First-principles data

unmodified platinum (111), ordered monolayer of the phosphonic acid C4H11O3P (R-PO(OH)2 → RPO3H* + ½ H2, R = butyl), 3.75 molecules per nm², 1 per cell | rev-vdW-DF2 | number of gauche defects in the chains 0 per cell | average number of molecule–surface bonds 2 per molecule | mean bond length between adsorbate O and surface Pt 2.17 Å
anatase TiO₂ co-doped with 1 Ga and 1 V on Ti sites per 16 formula units, lowest arrangement found, stress-free, space group P1 | r2SCAN+rVV10 (remark: not checked against measurements) | mean distance between titanium and its coordinating neighbours 1.943 Å | smallest nearest-neighbor distance around Ti 1.821 Å | effective number of neighbours coordinating titanium 5.9 | maximum Ti displacement from the ideal position 0.17 Å | mean distance between vanadium and its coordinating neighbours 1.832 Å | smallest nearest-neighbor distance around V 1.694 Å
monoclinic HfO2 (P21/c), P on O's site, threefold O site, charge +1, P relaxed off the site, like an interstitial beside a vacancy, no free-carrier scattering, 1e20 defects/cm³, axes a < b < c | PBEsol (partly with r2SCAN force constants) + T-matrix and Boltzmann transport (remark: the same calculation in r2SCAN missed its lab check on dopants that give free carriers; the defect's scattering is probably a little low; the host's anharmonic force constants fit less well than usual) | lattice thermal conductivity along the a axis at 300 K 9.94 W/m·K | phonon thermal conductivity in the b direction at 300 K 11.1 W/m·K | κ_lat normal to the ab plane at 300 K 8.71 W/m·K
free-standing GeO₂(110) thin film (rutile, P42/mnm, 6 cation layers), 2×1 cell, bare, doped with 2 La for Ge and 1 O vacancy per 36 Å² cell, dopants in the middle layers | r2SCAN+rVV10 (remark: not checked against measurements) | layer-resolved mean bond-vector change on doping, cation layer 1 from either surface, face-averaged 0.02 Å | layer-resolved mean bond-vector change on doping, cation layer 2 from either surface, face-averaged 0.12 Å | layer-resolved mean bond-vector change on doping, cation layer 3 from either surface, face-averaged 0.65 Å
clean Si(001)-2×1, band of the bend of SiH bonded to Ge and two Si (2 modes per cell) at the reacting site after the step SiH3Cl(g) → SiH2Cl* + H* (at the two atoms of one dimer (bare Si and bare Ge)), 2.4 nm² cell | PBEsol (remark: the product may have lower forms) | intensity-weighted band center in the harmonic approximation 571 cm⁻¹
aqueous H₂O₂–HF oxidation of the Si–H bond of SiH₂(GeH₃)–H as a molecular model of SiGe, 3 further explicit waters, etchant at 1 mol/L, its parts already together, multistep oxidation | ωB97M-V/SMD//B3LYP-D4 (remark: this method missed its lab check; the change with temperature is unreliable) | maximum Gibbs energy rise from the reactants or any minimum to a later transition state at 80 °C 150.0 kJ/mol | log10 of the per-bond transition state theory rate in s⁻¹ at 80 °C with 1 M preformed etchant complex -9.3
Mg substituting for Ni at the (011) twin boundary in MnP-type NiSi, one solute atom per 0.66 nm² | RPBE (remark: not checked against measurements) | free-surface minus interface segregation energy per solute atom (Rice-Wang, negative = embrittling), with the solute at its as-cleaved surface site -1.12 eV
reaction Si3H8* → SiH3SiH2* + SiH3* on Ru/Si-terminated CsCl-type RuSi(110) precovered with 6.2 CO per nm², 0.97 nm² cell | r2SCAN+rVV10//rev-vdW-DF2 (remark: the same calculation in rev-vdW-DF2 missed its lab check on clean surfaces' barriers; the barrier may be too high, as the path starts above the reactants' lowest state; the saddle has no imaginary mode on a rigid slab; the surface itself rearranges; the clean surface was searched harder than the layer) | difference in gas-referenced transition-state energy between the covered and clean surfaces (covered − clean) 2.51 eV
V_N–F complex near the SiO₂/polar GaN interface, 3.9 Å into the GaN from interface 1, the Ga face, (0001), of GaN against SiO2 | HSE06 (remark: one site in one model; this method missed its lab check) | one third of the trace of the 69Ga hyperfine tensor A, atom with the most spin, charge state +1 1749.3 MHz
Au(111) (clean), band of the rock of CH3 bonded to N (the 2nd highest in wavenumber of 4 such; one mode per cell) at the reacting site after the step SiMe3(NMe2) → SiMe3* + NMe2*, 1.2 nm² cell | PBEsol (remark: not checked against measurements; the real surface's full reconstruction is left out; the product may have lower forms) | integrated IR absorption intensity per cell, polarised along the surface normal 0.0 km/mol
α-cristobalite SiO₂(101) with 4.9 Q³ silanols/nm², O atom (in C10H28GeO2SbSi2; bonded to C and Ge; accepting an H bond from O; one of 2 alike) of the adsorbed product of the step O-Ge(OEt)3* + Sb(SiMe3)3 → O-Ge(OEt)2(Sb(SiMe3)2)* + SiMe3(OEt) (earlier: Ge(OEt)4 binds at O-H and loses OEt as EtOH), coverage 0.61 per nm² | r2SCAN on r2SCAN+rVV10 geometries (remark: the product may have lower forms) | initial-state Bader charge of O (no core hole) -1.19 e
amorphous In-Ga-Zn oxide (In:Ga:Zn = 1:3:2), O atom (bonded to 1 Ga and 2 Zn; 1.68 Å from the defect) at an O vacancy holding two H (charge +2; as one H on metal and a hydroxyl; the missing O was bonded to 2 Ga and 2 Zn; nearest metals Zn at 1.5 Å, Ga at 1.9 Å, Zn at 2.2 Å, Ga at 2.3 Å and Ga at 3.3 Å) | HSE06 on r2SCAN geometries (remark: such values missed their lab check; a learned potential made the glass; the sign means little, as η is near 1) | ¹⁷O QCC (C_Q) 3.81 MHz
hydrogen-covered In₀.₅Ga₀.₅P(001)-(2×2) surface, reaction Zn(C2H5)2(g) + H* → ZnC2H5* + C2H6(g) (exchange with a surface group; the molecule's C atom bonds to the surface group's H atom, and the rest of the molecule stays on the surface) at a surface P atom, one H on each dimer, 1.28 nm² cell | RPBE//r2SCAN+rVV10 (remark: not checked against measurements; one random arrangement of the alloy) | reaction barrier with respect to the adsorbed initial state 0.66 eV | relative energy of the TS (separated reactants = 0) 1.05 eV | reverse barrier from the adsorbed products 1.60 eV | effective barrier with desorption included (largest climb from any state to a later one along the reaction path) 1.05 eV
amorphous In-Ga-Zn oxide (In:Ga:Zn = 2:1:2), O atom (bonded to 3 In; 3.18 Å from the defect) at an O vacancy (charge 0; the missing O was bonded to 2 Ga and 1 Zn; nearest metals Ga at 1.3 Å, Zn at 1.9 Å, Ga at 2.7 Å, Zn at 2.8 Å and In at 3.4 Å) | LAK on r2SCAN geometries (remark: such values missed their lab check; a learned potential made the glass; includes a lasting rearrangement of the glass) | ¹⁷O QCC (C_Q) 4.29 MHz
antipolar o-ZrO₂ (Pbca) containing 3.12% Y and 3.12% Gd on a cation basis plus compensating V_O on 1.56% of the O sublattice, stress-free, one quasi-random Zr30YGdO63 cell | r²SCAN (remark: not checked against measurements; 4f levels left out) | theoretical bandgap (counting any defect levels) 3.90 eV
A-lanthanum oxide, H–vacancy complex (Hᵢ–V(La)), charge -2, C1 but nearly Cs symmetry | RPBE at r2SCAN's lattice | d(H–O) at the defect 0.973 Å
the aqueous cleavage of the Ga-O bond of Ga(OH)2(H2O)-OGa(OH)2(H2O) (a cluster model of Ga2O3) by HO2⁻ (keeping its O-O bond), 3 further explicit waters, etchant at 1 mol/L, a path on which the metal first binds the new group | r2SCAN-D4/SMD//B3LYP-D4 (remark: this method missed its lab check; includes the metal's uptake of water; the metal may hold too few waters; forms with a further bridge, which can be much lower, were left out) | G(TS1) − G(separated reactants) for Ga–O bond formation with H transfer at 25 °C -32.6 kJ/mol | relative Gibbs energy ΔG of the intermediate (bond uncleaved, incoming non-water group bound to the metal, 25 °C, separated reactants as zero) -59.2 kJ/mol | ΔG of TS2 vs. separated reactants (Ga–O cleavage, 25 °C) -24.1 kJ/mol
amorphous 3:1:1 indium-gallium-zinc oxide, Zn atom (bonded to 4 O; 3.98 Å from the defect) at an O vacancy (charge +2; the missing O was bonded to 3 In and 1 Zn; nearest metals In at 2.5 Å, In at 2.6 Å, Zn at 2.7 Å, In at 2.9 Å and In at 3.4 Å) | LAK on r2SCAN geometries (remark: such values missed their lab check; a learned potential made the glass) | QCC C_Q for Zn-67 19.2 MHz
gaseous FeBr(CO)2, name: bromodicarbonyliron | G0W0@ωB97X-D3(BJ)//ωB97X-D3(BJ) (remark: not checked against measurements; a ground state's spin is unsure) | binding energy of the occupied level numbered 13 from the HOMO, degenerate sets counted once 15.7 eV | binding energy of the occupied level numbered 14 from the HOMO, degenerate sets counted once 16.0 eV | binding energy of the occupied level numbered 15 from the HOMO, degenerate sets counted once 16.6 eV | binding energy of the occupied level numbered 16 from the HOMO, degenerate sets counted once 17.0 eV | binding energy of the occupied level numbered 17 from the HOMO, degenerate sets counted once 17.1 eV | binding energy of the occupied level numbered 18 from the HOMO, degenerate sets counted once 20.0 eV
a-GaZnO (Ga:Zn = 1:1), Zn atom (neighbours O at 1.90, 1.97 and 2.05 Å; H at 1.65 Å; nearest metal Zn at 2.99 Å; 1.65 Å from the defect) at interstitial H (charge -1; as H on metal; nearest metals Zn at 1.6 Å, Zn at 1.8 Å, Ga at 2.8 Å, Zn at 2.9 Å and Zn at 2.9 Å) | HSE06 on r2SCAN geometries (remark: such values missed their lab check; a learned potential made the glass; usually not the lowest form at this charge) | QCC C_Q for Zn-67 15.5 MHz | electric field gradient asymmetry parameter 0.60
Al₇BN₈ (Cm), P at the N position (P(N)), an ordered alloy, on the 2a site with 1 B + 3 Al neighbours at a mean 1.83 Å | DD-RSH-CAM (remark: this charge state isn't settled) | P–N nearest-neighbour bond length for charge +6 1.72 Å | P displacement from the ideal lattice site, charge state +6 1.80 Å | P–N nearest-neighbour bond length for charge +4 1.74 Å | P displacement from the ideal lattice site, charge state +4 1.38 Å | P–N nearest-neighbour bond length for charge +2 1.84 Å | P displacement from the ideal lattice site, charge state +2 0.28 Å
initially unpassivated palladium (111) surface with oxygen adsorbed to an areal density of 22.9 atoms/nm², removal of one surface atom as PdO(g), 0.79 nm² cell | r2SCAN+rVV10 (remark: not checked against measurements; a rebuilt layer, which a real surface needn't reach; an upper bound; its electronic state is in doubt; r2SCAN+rVV10's magnetism here may be an artefact) | removal energy of the most easily removed site found, with surface species providing any ligands 5.84 eV
Si3Ge (P-4m2) with In on 3.12% of the Ge sites (3.8×10²⁰ cm⁻³), ordered alloy, periodic array of neutral dopants, at the undoped r2SCAN lattice, no spin-orbit coupling | HSE06 on r2SCAN geometries (remark: this method missed its lab check) | optical mass for E ∥ c in the rigid-band model of the undoped crystal at matched hole density 0.329 mₑ | optical mass for E ⊥ c in the rigid-band model of the undoped crystal at matched hole density 0.333 mₑ
amorphous-phase Na₂Si₂O₅, one H2 molecule, at one cell's bottleneck, in a ring of 2 Na, 3 Si and 5 O atoms, centred 1.74 Å from the nearest atom of the undisturbed glass, closest contact H to O 2.01 Å | r2SCAN on r2SCAN+rVV10 geometries (remark: not checked against measurements; a learned potential made the glass; bonds of the glass change) | ETS − E_gas for permeation (TS: highest point of the easiest path through the glass, gas: free-gas reference state) 0.70 eV | diffusion barrier (highest point on the lowest-barrier path through the glass, relative to the lowest-energy site) 0.75 eV
ruthenium (P6₃/mmc), ordered alloy formed by replacing 1 out of every 16 Ru atoms with Ta, neutral Ru15Ta cell of symmetry P-6m2, in tension along [0001], other stresses relaxed | r²SCAN (remark: not checked against measurements; run without spin, though a magnetic state lies lower at the highest stress; earlier instabilities weren't tested; the pure host has one before its peak) | ideal strength in tension (first peak of the true stress vs. strain curve) 40.5 GPa | ε_eng at peak tensile stress 11.2 % | relative change in ideal tensile strength (ITS) compared with the undoped material -11.0 %
(2×2)-O_fcc/Ir(111) at θ_O = 0.25, surface Ir atom (bonded to 9 Ir, and to S of the adsorbate; 1.0 Å below the adsorbate-free surface's top heavy atom) beside intact adsorbed SF4, coverage 0.98 per nm² | r2SCAN+rVV10 (remark: at best metastable, as a reacted form is lower) | minimum Ir–Ir bond length 2.72 Å | maximum bond distance r_max(Ir–Ir) 2.90 Å | iridium–sulfur bond distance to the adsorbate 2.23 Å
diamond (carbon), Cr on a lattice site (Cr(C)), charge -1, spin 1/2, about D2d symmetry, nucleus: C with 4 C at 1.50 to 1.56 Å, 2.57 Å from the atom with the most spin, mean of 8 alike | HSE06 | ¹³C isotropic hyperfine parameter a_iso 4.58 MHz | ¹³C anisotropic hyperfine parameter b (A∥ = a + 2b) 1.36 MHz | spin density integrated over the atom's Voronoi cell 0.004 electrons | l = 0 projected spin population in the atom's PAW sphere 0.001 electrons | site-projected net spin of p character (PAW sphere) 0.003 electrons
Co(acac)3 adsorbed on Si-terminated CoSi2(111) precovered with 4.0 CH3 per nm², 1.49 nm² cell, acac: acetylacetonate | rev-vdW-DF2 (remark: this method missed its lab check on clean surfaces) | surface binding energy of the adsorbate, Eb (negative if bound) -0.75 eV
N on O's site near the interface of SiO2 on the polar faces of Al0.25Ga0.75N, 1.3 Å into the amorphous SiO2 from interface 1, the metal face, (0001), of Al0.25Ga0.75N against SiO2, at a site bonded to 1 Ga + 2 Si | HSE06 (remark: one site in one model; this method missed its lab check) | +1/0 CTL relative to the Al₀.₂₅Ga₀.₇₅N VBM 0.23 eV | E_CBM(Al₀.₂₅Ga₀.₇₅N) − ε(+1/0) 3.49 eV | Fermi level above the amorphous SiO₂ VBM at which charge states +1 and 0 have equal formation energy 1.23 eV | CTL (+1/0) depth below the a-SiO₂ CBM 6.24 eV | 0/-1 CTL relative to the Al₀.₂₅Ga₀.₇₅N VBM 1.64 eV | E_CBM(Al₀.₂₅Ga₀.₇₅N) − ε(0/-1) 2.08 eV
unmodified cobalt (0001), ordered monolayer of the alcohol C18H38O (R-OH → RO* + ½ H2, R = octadecyl), 3.81 molecules per nm², 1 per cell | optB88-vdW on rev-vdW-DF2 geometries (remark: not checked against measurements) | grafting energy per molecule from the vapour onto the ungrafted surface (favourable when negative) -2.91 eV
pristine anatase TiO₂(101), surface O atom (bonded to 2 Ti, and to In of the adsorbate; level with the adsorbate-free surface's top heavy atom) beside intact adsorbed InMe3, coverage 0.86 per nm² | PBEsol ΔSCF on r2SCAN+rVV10 geometries (remark: its lab check passed, but had no case like this) | BE(O 1s) relative to E_vac of the surface prior to adsorption (single-line experimental calibration) 535.74 eV | oxygen 1s core-electron binding energy shift (ΔCEBE) from the same level in the substrate 0.07 eV
bare (0001)-oriented β-Si₃N₄ surface, C atom (in C4F5; bonded to 2 F and 2 C) of reacted octafluorocyclobutane (split into C4F5 (on N and Si) and 3 × F (on Si)), coverage 0.67 per nm² | r2SCAN on r2SCAN+rVV10 geometries (remark: the surface is metastable, as it has a lower form; other products may be lower; less sure, as electrons probably drifted into a level that the hole pulls down) | QTAIM charge of C in the presence of the core hole, including the hole's charge 0.09 e | Bader electrons gained by the adsorbate upon core-hole creation (overestimates the charge transfer) 0.54